Q: What does vdW-DF-cx give for Ca3MgAg2 (space group P4/mmm, #123) (remark: doubtful: it includes the strain energy of another functional's geometry)?
A: The formation energy is -0.23 eV/atom.

Task: estimate the GW (G0W0 from r2SCAN) result for a neutral P vacancy (next to 4 Al) in GaAl3P4 (space group Amm2) (32-atom cell).
Answer: calculated widest gap near the Fermi level 1.146 eV and calculated gap between filled and empty levels 0.459 eV

Task: estimate the r2SCAN-L result for Mo(V)⁰ in Ta2V3Mo (space group R-3m, #166) (vs. pure elements, 24 atoms/cell) (remark: doubtful: it includes the strain energy of another functional's geometry).
Answer: formation energy 0.14 eV

Task: estimate the DD-r2SCANH result for CuAl2AsSe2 (space group I-4m2, #119).
Answer: calculated widest gap near the Fermi level 2.036 eV and calculated gap between filled and empty levels 2.036 eV

Task: estimate the DFT (PBEsol) result for Hf2Ti3CN4 (space group I4mm, #107).
Answer: density of states within about 0.2 eV of the Fermi level 0.362 states/eV per atom, shear modulus (Hill average) 184.4 GPa, Young's modulus (Hill average) 451.8 GPa, elastic constant C11 520.1 GPa, elastic constant C12 211.1 GPa and elastic constant C13 112.9 GPa

Q: What does DFT-LDA give for a (11-20)-oriented surface of La2NiCuGe2 (space group P-6m2, #187) (t_film = 4.2 Å) (remark: doubtful: it includes the strain energy of another functional's geometry)?
A: The surface energy is 1.40 J/m2.

Q: What does hybrid DFT (HSE06) give for V(Mo)⁰ in RbLaMo2O8 (space group P4/nnc, #126) (24-site supercell)?
A: The mean outward shift of the defect site's first shell of neighbours is -0.335 Å and the largest shift of a host atom is 0.912 Å.

Q: What does DFT (r2SCAN) give for the (110) surface of Ta2Nb2Mn (space group I4/mmm) (8.9 Å film)?
A: The work function is 4.54 eV.

Q: What does DFT (PBEsol) give for a (111)-oriented surface of Mg2Sc6N (space group Fm-3m, #225) (t_film = 5.2 Å)?
A: The density of states within about 0.2 eV of the Fermi level is 1.712 states/eV per atom.

Task: estimate the mTASK result for Ru2CoAl3 (space group P4/mmm, #123).
Answer: density of states within about 0.2 eV of the Fermi level 0.545 states/eV per atom

Task: estimate the r2SCAN+rVV10 result for Cu substituting for Mn in V6MnIn (space group Pm-3) (1 in 4).
Answer: substitution energy 0.21 eV

Q: What does DFT (r2SCAN) give for Sb(As)⁰ (site 2 of 3) in In6P2As3Sb (space group P1, #1) (24-site supercell)?
A: The calculated gap between filled and empty levels is 0.000 eV.